DFT results

With rev-vdW-DF2, we obtain for the (100) surface plane of As3 Ga1 In2 in #119 (8.3 Å thin film) a calculated band gap Eg of 0.79 eV.
With r2SCAN+rVV10, we obtain for the (001) surface of CrB-type SrSi in Cmcm (8.1 Å film) a calculated band gap Eg of 0.00 eV.
Calculations on NiZnGaBi in P3m1 with DFT-LDA yield a min. optical phonon freq. at Γ (imag. as negative) of 110.2 cm⁻¹.
With HSE06@PBE, we obtain for the (101̄0) surface plane of wurtzite magnesium telluride in #186 (7.9 Å thin film) a calculated min. direct gap of 3.297 eV. When bulk MgTe (β, wurtzite, P63mc) is measured, the band gap is 3.49 eV (direct).
Calculations on the (100) surface plane of As2 Ga3 P1 in #44 (7.9 Å thin film) with PET-OMat-S (machine-learned potential) yield a surface energy σ of 0.59 J/m².
With PET-MAD-S 1.6 (machine-learned potential), we obtain for the (112̄0) surface plane of ordered Cd₀.₂Zn₀.₈S in #160 (5.8 Å thin film) a surface energy σ of 0.53 J/m².
With PET-MAD-S 1.6 (machine-learned potential), we obtain for Mo1 W6 in #12 a mean atomic volume of 15.9 Å3/atom.
With HSE06@PBE, we obtain for a Se(Br) center in lithium bromide in #139 (1-in-16 doping, with +2% equibiaxial strain parallel to (001)) a calculated widest band gap in the vicinity of the Fermi level of 3.759 eV, a calculated energy gap between occupied and unoccupied states of 1.274 eV, a cell spin magnetic moment of 1 μB and a maximum spin magnetic moment on a single atom of 0.315 μB. Experiment gives undoped LiBr (NaCl structure, Fm-3m) a band gap of 7.6 eV.
With GGA-PBEsol, we obtain for the (100) surface plane of ordered SrHf₀.₅Ti₀.₅O₃ in #87 (8.4 Å thin film) an ionization energy of 6.16 eV.
Calculations on the (311) surface plane of fcc rhodium (6.8 Å thin film) with r2SCAN+rVV10 yield a vacuum work function of 4.77 eV. Experimentally, Rh (fcc, Fm-3m) has a work function of 4.98 eV (298 K).
With PET-OMAD-S+D3(BJ) (machine-learned potential), we obtain for an ultrathin sheet of Bi1 Sb1 Te3 in #160 (thickness of 3 layers) a cleaving energy of 0.77 J/m².
With HSE06@PBE, we obtain for the (111) surface plane of antifluorite lithium telluride (7.4 Å thin film) a calculated band gap Eg of 3.73 eV.
Calculations on a v(S)× center (site 4 of 7) in Mo3 S7 Se1 V1 in #8 (24-atom supercell) with PBE+D3(BJ) yield a near-Fermi-level density of states (DOS, window half-width ≈ 0.4 eV) of 0.344 states/eV per atom.
With HSEsol, we obtain for Ge2Sn3SiN8 in Pm a calculated widest band gap in the vicinity of the Fermi level of 2.320 eV and a calculated energy gap between occupied and unoccupied states of 2.320 eV.
With GGA-PBEsol, we obtain for rock-salt tantalum carbide a near-Fermi-level density of states (DOS, window half-width ≈ 0.2 eV) of 0.319 states/eV per atom and a mean Fermi speed of 9.497 10⁵ m/s.
Calculations on a V(Li)× center (site 2 of 2) in lithium chromate(V) in #31 (supercell size: 32 atoms, reference: pure elements) with GGA-PBEsol yield an E_f of 2.57 eV.